crystal & symmetry & system & theory & remark & result \\
\hline
InLuO3 & Pnma & (100) surface, film thickness 11.4 Å & DFT (r2SCAN) & - & electron affinity 3.84 eV \\
CrRh2Te4 & C2/m & (001) surface, 17.8 Å film & hybrid DFT (HSE06) & - & calculated E_gap 0.00 eV \\
Au2GdSi2 & P4/nmm & neutral v_Si (5-fold site), 30-atom host supercell, chemical potentials taken from the elemental phases & DFT (r2SCAN) & doubtful: it includes the strain energy of another functional's geometry & energy of formation 1.00 eV \\
Pt2PdSrO6 & Cmmm & Cu_Pd, 1 out of 4 & DFT (r2SCAN) & - & net spin magnetisation per cell 0.995 μB; max. atomic spin moment ms 0.571 μB \\
Ag3Pd & Pmmn & neutral v_Ag (site 1 of 2), supercell size: 32 atoms & DFT (r2SCAN) & - & avg. 1NN radial relaxation around the defect (+ outward, − inward) -0.041 Å; maximum host-atom displacement 0.108 Å \\
double perovskite ReInSr2O6 & - & (010) surface, film thickness 11.5 Å & hybrid DFT (HSE06) & - & electron affinity 3.42 eV \\
IrPdSi2 & P21/m & (010) surface, 7.0 Å film & DFT (PBEsol) & - & N(E) within ~0.2 eV of EF 0.480 states/eV per atom \\
Al3CoRhIr & P4mm & Pt_Ir, 1 out of 4 & hybrid DFT (HSE06) & - & N(E) within ~0.4 eV of EF 0.164 states/eV per atom; spin polarization around the Fermi energy 27.02 %; net spin magnetisation per cell 3.816 μB; max. atomic spin moment ms 1.363 μB \\
Na2MnH6 & Fm-3m & - & hybrid DFT (HSE06) & - & calculated E_gap 4.04 eV \\
Zn5Cu4Ba2 & C2/m & (100) surface, film thickness 15.3 Å & DFT (r2SCAN) & - & E_vac − EF 2.42 eV \\
Zr6ZnSb2 & P-62m & (10-10) surface, 13.2 Å film & DFT (PBEsol) & - & surface energy γ 1.77 J/m^2 \\
RuNiCuAl2 & I4mm & (100) surface, 8.9 Å film & MVS & - & N(E) within ~0.2 eV of EF 0.491 states/eV per atom \\